Computed values

compound  symmetry  functional  result
BaSrInSbO6  F-43m  r2SCAN + spin-orbit coupling  spin-orbit split-off energy 0.018 eV; magnitude of the valence-band spin splitting 0.00 meV; conduction-band spin splitting 0.00 meV
monoclinic BaSr2CaS4  P2/m  r2SCAN + spin-orbit coupling  spin-orbit split-off energy 0.13 eV; magnitude of the valence-band spin splitting 0.00 meV; valence-band spin-splitting constant 0.00 eV Å; conduction-band spin splitting 0.00 meV; linear spin-splitting coefficient of the conduction band 0.00 eV Å
BaSr5S6  C2/m  r2SCAN + spin-orbit coupling  spin-orbit split-off energy 0.11 eV; magnitude of the valence-band spin splitting 0.00 meV; valence-band spin-splitting constant 0.00 eV Å; conduction-band spin splitting 0.00 meV; linear spin-splitting coefficient of the conduction band 0.00 eV Å
TlAg2AlSe4  I-4  r2SCAN + spin-orbit coupling  spin-orbit split-off energy 0.20 eV; magnitude of the valence-band spin splitting 25 meV; valence-band spin-splitting constant 0.24 eV Å; conduction-band spin splitting 0.00 meV; linear spin-splitting coefficient of the conduction band 0.09 eV Å
tetragonal Li6Te2S  I4/mmm  r2SCAN + spin-orbit coupling  spin-orbit split-off energy 0.67 eV; magnitude of the valence-band spin splitting 0.00 meV; valence-band spin-splitting constant 0.00 eV Å; conduction-band spin splitting 0.00 meV; linear spin-splitting coefficient of the conduction band 0.00 eV Å
tetragonal RbLiZnS2  I-4m2  r2SCAN + spin-orbit coupling  spin-orbit split-off energy 0.074 eV; magnitude of the valence-band spin splitting 0.00 meV; conduction-band spin splitting 0.00 meV
cubic Rb2NaScBr6  Fm-3m  r2SCAN + spin-orbit coupling  spin-orbit split-off energy 0.26 eV; magnitude of the valence-band spin splitting 0.00 meV; valence-band spin-splitting constant 0.00 eV Å; conduction-band spin-orbit splitting Δ_SO 0.028 eV; conduction-band spin splitting 0.00 meV
Zn2Sn2AsP3  C2  r2SCAN + spin-orbit coupling  spin-orbit split-off energy 0.14 eV; magnitude of the valence-band spin splitting 5 meV; valence-band spin-splitting constant 0.48 eV Å; conduction-band spin splitting 1 meV; linear spin-splitting coefficient of the conduction band 0.21 eV Å
cubic In4AsP3  P-43m  r2SCAN + spin-orbit coupling  spin-orbit split-off energy 0.16 eV; magnitude of the valence-band spin splitting 0.00 meV; conduction-band spin splitting 0.00 meV
CsLaTe2  R-3m  r2SCAN + spin-orbit coupling  spin-orbit split-off energy 0.79 eV; magnitude of the valence-band spin splitting 0.00 meV; valence-band spin-splitting constant 0.00 eV Å; conduction-band spin splitting 0.00 meV; linear spin-splitting coefficient of the conduction band 0.00 eV Å
trigonal LiAgI2  P3m1  r2SCAN + spin-orbit coupling  spin-orbit split-off energy 0.57 eV; magnitude of the valence-band spin splitting 0.00 meV; conduction-band spin splitting 0.00 meV; linear spin-splitting coefficient of the conduction band 0.18 eV Å
cubic Ba2ZrGeO6  Fm-3m  r2SCAN + spin-orbit coupling  spin-orbit split-off energy 0.018 eV; magnitude of the valence-band spin splitting 0.00 meV; valence-band spin-splitting constant 0.00 eV Å; conduction-band spin splitting 0.00 meV; linear spin-splitting coefficient of the conduction band 0.00 eV Å
rhombohedral Mg3AsN  R-3c  r2SCAN + spin-orbit coupling  spin-orbit split-off energy 0.20 eV; magnitude of the valence-band spin splitting 0.00 meV; valence-band spin-splitting constant 0.00 eV Å; conduction-band spin splitting 0.00 meV; linear spin-splitting coefficient of the conduction band 0.00 eV Å
orthorhombic BaSrMgAs2  Cmc21  r2SCAN + spin-orbit coupling  spin-orbit split-off energy 0.22 eV; magnitude of the valence-band spin splitting 31 meV; valence-band spin-splitting constant 0.55 eV Å; conduction-band spin splitting 0.00 meV
tetragonal Ga2AlSb3  I-4m2  r2SCAN + spin-orbit coupling  spin-orbit split-off energy 0.69 eV; magnitude of the valence-band spin splitting 0.00 meV; conduction-band spin splitting 0.00 meV; linear spin-splitting coefficient of the conduction band 0.13 eV Å
rhombohedral YScSe3  R3c  r2SCAN + spin-orbit coupling  spin-orbit split-off energy 0.42 eV; magnitude of the valence-band spin splitting 0.00 meV; conduction-band spin splitting 4 meV
cubic WO3  Pm-3m  r2SCAN + spin-orbit coupling  spin-orbit split-off energy 0.020 eV; magnitude of the valence-band spin splitting 0.00 meV; valence-band spin-splitting constant 0.00 eV Å; conduction-band spin-orbit splitting Δ_SO 0.57 eV; conduction-band spin splitting 0.00 meV
Ba2LaAsO6  Fm-3m  r2SCAN + spin-orbit coupling  spin-orbit split-off energy 0.018 eV; magnitude of the valence-band spin splitting 0.00 meV; valence-band spin-splitting constant 0.00 eV Å; conduction-band spin splitting 0.00 meV; linear spin-splitting coefficient of the conduction band 0.00 eV Å
cubic Cs2LiIrF6  Fm-3m  r2SCAN + spin-orbit coupling  spin-orbit split-off energy 0.75 eV; magnitude of the valence-band spin splitting 0.00 meV; valence-band spin-splitting constant 0.00 eV Å; conduction-band spin splitting 0.00 meV; linear spin-splitting coefficient of the conduction band 0.00 eV Å
cubic BaZrSe3  Pm-3m  r2SCAN + spin-orbit coupling  spin-orbit split-off energy 0.21 eV; magnitude of the valence-band spin splitting 0.00 meV; valence-band spin-splitting constant 0.00 eV Å; conduction-band spin-orbit splitting Δ_SO 0.064 eV; conduction-band spin splitting 0.00 meV
monoclinic InAl2Sb3  Cc  r2SCAN + spin-orbit coupling  spin-orbit split-off energy 0.68 eV; magnitude of the valence-band spin splitting 0.00 meV; conduction-band spin splitting 7 meV; linear spin-splitting coefficient of the conduction band 0.38 eV Å
cubic Cs3TaTe4  I-43m  r2SCAN + spin-orbit coupling  spin-orbit split-off energy 0.40 eV; magnitude of the valence-band spin splitting 1 meV; conduction-band spin splitting 3 meV
cubic NaLiMgGe  F-43m  r2SCAN + spin-orbit coupling  spin-orbit split-off energy 0.18 eV; magnitude of the valence-band spin splitting 0.00 meV; conduction-band spin splitting 0.00 meV
triclinic ZnInGaTeSe3  P1  r2SCAN + spin-orbit coupling  spin-orbit split-off energy 0.51 eV; magnitude of the valence-band spin splitting 0.00 meV; valence-band spin-splitting constant 0.12 eV Å; conduction-band spin splitting 2 meV; linear spin-splitting coefficient of the conduction band 0.25 eV Å